{"formula": "hydroxyl-covered α-Al₂O₃(0001) bearing 5.1 bridging and 5.1 terminal OH per nm²", "case": "O atom (bonded to C, and to Al of the surface) of intact adsorbed acetic acid, θ = 0.73 nm⁻²", "xc": "PBEsol ΔSCF on r2SCAN+rVV10 geometries", "remark": "a bond of the surface opens", "core-level O 1s binding energy (from the vacuum level of the adsorbate-free surface, calibrated to one measured line) [eV]": 539.25, "core-level O 1s binding-energy shift (relative to the substrate's own line) [eV]": 2.74}
{"formula": "adsorbed MoBr₄ reacting with adsorbed H to give adsorbed MoBr₃ plus adsorbed HBr on the Si-terminated (110) surface of Mo₃Si precovered with 14.8 H per nm²", "case": "periodic surface cell of 1.35 square nanometres", "xc": "RPBE//rev-vdW-DF2", "remark": "the layer rearranges into a higher form than its reference, and a lower one may exist; an adsorbed state may be short-lived; the barrier may be too high, as the path starts above the reactants' lowest state", "activation barrier from the separately adsorbed reactants [eV]": 1.95}
{"formula": "amorphous InGaZnO₄ quenched at 3 K/ps", "case": "O atom (neighbours Ga at 1.93 Å (which has 5 O), Ga at 1.99 Å (5 O), In at 2.26 Å (6 O), In at 2.27 Å (6 O); 1.67 Å from the defect) at an O vacancy (charge +2; the missing O was bonded to 3 Ga; nearest metals Ga at 1.6 Å, Ga at 2.1 Å, Ga at 2.7 Å, Ga at 2.7 Å and In at 3.2 Å), 1 eV smearing, energy calibration from the experimental ZnO peak position", "xc": "r2SCAN with half a core hole", "remark": "such values missed their lab check; a learned potential made the glass; includes a lasting rearrangement of the glass", "onset of the O K-edge absorption (where the cross-section reaches 0.25 Mb) [eV]": 532.14, "centroid of the O K-edge absorption (over 528 to 548 eV) [eV]": 539.16, "peak energy of the O K-edge absorption (1st of 2 peaks) [eV]": 534.0, "peak energy of the O K-edge absorption (2nd of 2 peaks) [eV]": 540.9}
{"formula": "Cl out-diffusion at the Al/Sc-terminated Al₃Sc(111) surface", "case": "Cl at 1.1 atoms/nm², initial state the most stable site 2.15–4.3 Å beneath the surface, final state the most stable surface site", "xc": "BEEF-vdW on rescaled rev-vdW-DF2 geometries", "remark": "not checked against measurements; a host atom moved far off its site; the saddle leads to a state with a displaced host atom; not the effective barrier, as the route passes a lower minimum that would trap the atom", "energy of the saddle point relative to the starting site (without zero-point energy) [eV]": 0.12}
{"formula": "zinc-blende GaAs", "sg": "F-43m", "case": "Cr on Ga's site, charge -1, spin 2, about Cs symmetry, nucleus: As with 3 Ga at 2.41 to 2.43 Å and 1 Cr at 2.51 Å, 2.51 Å from the atom with the most spin", "xc": "DD-PBE0 on HSE06 geometries", "quadrupole coupling eQVzz/h of ⁷⁵As [MHz]": -91.5, "net spin on the atom (in its Voronoi cell) [electrons]": -0.003}
{"formula": "180° wall between polar domains on the (112̄0) plane of wurtzite Al₀.₆₆₇Mg₀.₁₆₇Zr₀.₁₆₇N", "case": "armchair IDB, one randomly generated alloy supercell, N = 240 sites", "xc": "r2SCAN on r2SCAN+rVV10 geometries", "remark": "not checked against measurements", "wall energy [mJ/m²]": 228, "mean barrier for the wall to move one step, held flat [mJ/m²]": 155}
{"formula": "AlH(CH₂CHCH₂)/NiAl(100) (Al-terminated)", "xc": "RPBE//rev-vdW-DF2", "remark": "the same calculation in rev-vdW-DF2 missed its lab check; some starts fell apart, so it may be short-lived", "formation energy (against Al(s), CH4(g) and H2(g)) [eV]": 2.48}
{"formula": "wurtzite ZnO", "sg": "P63mc", "case": "Sb on Zn's site, net spin 1 μB at charge +2 and 0 μB at charge +1", "xc": "DD-r2SCAN", "remark": "one charge is never the lowest (negative U); such values missed their lab check", "emission width at 0 K (electron capture at charge +2) [eV]": 0.36, "emission width at 0 K (hole capture at charge +1) [eV]": 0.43}
{"formula": "amorphous In-Zn oxide (In:Zn = 5:1)", "case": "In atom (bonded to 6 O; 2.57 Å from the defect) at an O vacancy (charge +2; the missing O was bonded to 4 In; nearest metals In at 2.4 Å, In at 2.4 Å, In at 2.5 Å, In at 2.6 Å and Zn at 3.7 Å)", "xc": "LAK on r2SCAN geometries", "remark": "such values missed their lab check, which had only other elements; a learned potential made the glass", "quadrupole coupling C_Q of ¹¹⁵In [MHz]": -157}
{"formula": "amorphous In₂O₃", "case": "In atom (bonded to 5 O; to 6 O without the defect; 2.99 Å from the defect) at interstitial H (charge -1; as a hydroxyl; nearest metals In at 2.5 Å, In at 2.6 Å, In at 2.6 Å, In at 2.7 Å and In at 3.0 Å)", "xc": "LAK on r2SCAN geometries", "remark": "such values missed their lab check, which had only other elements; a learned potential made the glass; it may ionize in a larger cell; metals trap two of the electrons, and in HSE06 such forms are almost never as stable as charge +1; includes a lasting rearrangement of the glass; the sign means little, as η is near 1", "quadrupole coupling C_Q of ¹¹⁵In [MHz]": 191}
{"formula": "gas-phase reaction Mo(MeCp)(CO)(NO) + Si(OH)(CH3)(OSiH3)2 → MoH(OSi(CH3)(OSiH3)2)(MeCp)(CO)(NO)", "case": "second reactant: a molecular model of a silanol beside a methyl; surface modeled: a low-k organosilicate", "xc": "ωB97X-D3(BJ)", "remark": "the path may end in a higher isomer of the product", "H-O distance (broken bond, in the product) [Å]": 3.49, "H-O Mayer bond order (broken bond, in the product)": 0.00, "Mo-H distance (new bond in the product) [Å]": 1.69, "Mo-H Mayer bond order (new bond in the product)": 0.76, "Mo-O distance (new bond in the product) [Å]": 2.04, "Mo-O Mayer bond order (new bond in the product)": 0.71}
{"formula": "4H-SiC", "sg": "P6₃mc, no. 186", "case": "complex of a Be atom occupying a Si lattice site and a Mg atom occupying a Si lattice site, 4H polytype, charge -1, spin 1/2, on the hexagonal site of Si and the hexagonal site of Si, about C1 symmetry, nucleus: C with 3 Si at 1.83 to 1.85 Å and 1 Mg at 2.12 Å, 3.38 Å from the atom with the most spin", "xc": "r2SCAN on HSE06 geometries", "remark": "may be spin-contaminated", "net spin on the atom (in its Voronoi cell) [electrons]": 0.132}
{"formula": "β-Si₃N₄(0001) (NH₂: 6.0 nm⁻², NH: 6.0 nm⁻²)", "case": "etch step (*N)2(*NH)Si(OH) + H2O(g) + H2O(g) → (*N)(*NH)Si(OH)2 + *NH + H2O(g) (H2O breaking the Si-N back bond (to *N), with a second H2O as the proton's relay), lateral cell size: 1.50 nm²", "xc": "HSE06-D3(BJ)//r2SCAN+rVV10 with a ωB97M-V cluster correction", "remark": "r2SCAN+rVV10 missed its lab check on barriers; a lower path may exist", "activation barrier (from the adsorbed state) [eV]": 2.12, "transition-state energy (relative to the separated reactants) [eV]": 1.12, "reverse barrier (from the adsorbed products) [eV]": 0.49, "overall barrier (largest rise from any state to a later one, desorption included) [eV]": 2.12}
{"formula": "H interstitial near the a-SiO₂/β-Ga₂O₃(010) interface", "case": "0.0 Å into the β-Ga2O3 from interface 2, bonded to 1 O at charge +1, bonded to 1 Ga at charge -1, Fermi level at the VBM of β-Ga2O3, against H2 molecules", "xc": "DFT-r2SCAN", "remark": "one site in one model; the H stays a proton, with its electrons on the stack's own atoms; not checked against measurements", "formation energy (charge 0) [eV]": -0.63}
{"formula": "second transition state in the aqueous cleavage of the Si-C bond of Si(OH)F2-CH3 (a cluster model of a low-k organosilicate) by OH⁻ with N(CH3)4⁺", "case": "3 further explicit waters, etchant at 1 mol/L, its parts already together, associative path; at this point: Si-C breaks and H transfer", "xc": "B3LYP-D4/C-PCM", "Si-C distance (bond to the leaving group) [Å]": 2.435, "magnitude of the imaginary frequency [cm-1]": 1403}
{"formula": "RuH(PF₃)* → RuH* + PF₃* on Al/Ru-terminated RuAl(110)", "xc": "harmonic transition-state theory on rev-vdW-DF2", "remark": "this method missed its lab check on barriers; a ligand is bound by another atom than usual; the saddle has no imaginary mode on a rigid slab", "log10 of the forward rate constant in s⁻¹ (200 °C)": 11.6, "log10 of the forward rate constant in s⁻¹ (300 °C)": 11.8, "log10 of the forward rate constant in s⁻¹ (400 °C)": 11.9}